Computed values

When Sc₃IrSi₃ in Pnma is calculated with DFT-r2SCAN, the Ir–Si nearest-neighbor distance is 2.38 Å, the shortest Si–Si distance is 2.41 Å and the Sc–Si nearest-neighbor distance is 2.68 Å.